{"formula": "CH3 adsorbed on Al-terminated RuAl(100) precovered with 1.9 chd per nm²", "case": "1.61 nm² cell, chd: 1,3-cyclohexadiene", "xc": "rev-vdW-DF2", "remark": "this method missed its lab check on clean surfaces", "adsorption energy E_ads (negative = bound) [eV]": -2.38}
{"formula": "C₂H₄ on clean Ti(0001)", "case": "not dissociated, surface concentration 0.84E14 cm-2", "xc": "rev-vdW-DF2", "remark": "the same calculation in r2SCAN+rVV10 missed its lab check; the program warned about an electronic state; at best metastable, as a reacted form is lower in r2SCAN+rVV10", "adsorption energy (negative if bound) [eV]": -2.29}
{"formula": "SiHCl3 adsorbed on Ni/Si-terminated NiSi(111) precovered with 1.9 Me-amd per nm²", "case": "1.54 nm² cell, Me-amd: N,N'-dimethylacetamidinate", "xc": "optB88-vdW//rev-vdW-DF2", "remark": "the same calculation in rev-vdW-DF2 missed its lab check on clean surfaces", "adsorption energy E_ads (negative = bound) [eV]": -0.78}
{"formula": "Ir(EtCp)(CO)2 adsorbed on Ir(111) precovered with 5.6 NH per nm²", "case": "surface cell area 1.61 nm²", "xc": "optB88-vdW//rev-vdW-DF2", "remark": "the same calculation in rev-vdW-DF2 missed its lab check on clean surfaces; the layer rearranges into a higher form than its reference, and a lower one may exist; an adsorbate's ring lies on the surface, and has nearly left its metal; the layer has a lower arrangement that the search missed; the search may have missed a lower arrangement of the layer", "adsorption energy E_ads (negative = bound) [eV]": -2.63, "change in adsorption energy relative to the clean surface (positive = weaker binding) [eV]": 0.95}
{"formula": "Pt(MeCp)Me3 adsorbed on Si(111), with one Cl on each top Si atom", "case": "not dissociated, surface concentration 0.87E14 cm-2", "xc": "rev-vdW-DF2//r²SCAN+rVV10", "remark": "not checked against measurements", "adsorption energy (negative if bound) [eV]": -0.45}
{"formula": "In(CH3)3 adsorbed on the clean InAs(110) surface", "case": "not dissociated, surface concentration 0.64E14 cm-2", "xc": "rev-vdW-DF2//r²SCAN+rVV10", "remark": "the same calculation in r2SCAN+rVV10 missed its lab check; partly dissociated, with a bond stretched by over 18%; at best metastable, as a reacted form is lower in r2SCAN+rVV10", "adsorption energy (negative if bound) [eV]": -1.03}
{"formula": "SiHCl₃ on Si-terminated C54 TiSi₂(111) with preadsorbed CH₃CH(CH₃)O (4.4 nm⁻²)", "case": "surface cell area 1.36 nm²", "xc": "r²SCAN+rVV10//rev-vdW-DF2", "remark": "the same calculation in rev-vdW-DF2 missed its lab check on clean surfaces; the surface itself rearranges; the layer rearranges into a lower form than its reference; the search may have missed a lower arrangement of the layer", "adsorption energy E_ads (negative = bound) [eV]": -0.30}
{"formula": "AlMe2(OiPr) adsorbed on bare hexagonal La2O3(0001)", "case": "coverage 0.83 per nm², intact", "xc": "r²SCAN+rVV10", "remark": "not checked against measurements; counts from the monomer, though the vapour can be largely dimers", "adsorption energy (negative if bound) [eV]": -3.11}
{"formula": "SiH2(NHtBu)2 adsorbed on α-cristobalite SiO2(101) with 4.9 F per nm²", "case": "not dissociated, surface concentration 0.61E14 cm-2", "xc": "RPBE-D3//r²SCAN+rVV10", "remark": "not checked against measurements", "adsorption energy (negative if bound) [eV]": -0.54}
{"formula": "Hf(NEtMe)4 adsorbed on bare GaAs(110)", "case": "not dissociated, surface concentration 0.55E14 cm-2", "xc": "r²SCAN+rVV10", "remark": "this method missed its lab check", "adsorption energy (negative if bound) [eV]": -1.77}
{"formula": "Ru(CO)₄ on the (0001) surface of ruthenium precovered with 7.9 NH species per nm²", "case": "surface cell area 1.02 nm²", "xc": "rev-vdW-DF2", "remark": "this method missed its lab check on clean surfaces; a ligand is bound by another atom than usual; the layer rearranges into a higher form than its reference, and a lower one may exist", "adsorption energy E_ads (negative = bound) [eV]": -3.52}
{"formula": "MoO2(acac)2 adsorbed on Mo(110) precovered with 1.7 acac per nm²", "case": "1.75 nm² cell, acac: acetylacetonate", "xc": "optB88-vdW//rev-vdW-DF2", "remark": "the same calculation in rev-vdW-DF2 missed its lab check on clean surfaces; the search may have missed a lower arrangement of the layer", "adsorption energy E_ads (negative = bound) [eV]": -5.56}